Calculated properties

We ran DFT-r2SCAN on tetragonal NbTaC₂ [P4/mmm] and found that its density of states within about 0.2 eV of the Fermi level is 0.321 states/eV per atom, its mean Fermi velocity is 9.045 10⁵ m/s, its shear modulus (Hill average) is 225.3 GPa, its Young's modulus (Hill average) is 549.1 GPa, its elastic constant C11 is 614.4 GPa and its elastic constant C12 is 222.3 GPa.
We ran PBE+U on monoclinic Li₄CoTeO₆ [C2] and found that its largest spin moment on one atom is 2.710 μB.
When tetragonal lead titanate is calculated with GW (G₀W₀@LDA), the theoretical band gap is 3.55 eV.
When GaAl5As6 [Pmm2] (+3% biaxial strain in the (001) plane) is calculated with DFT-PBE, the mean electron mass is 0.08 electron masses.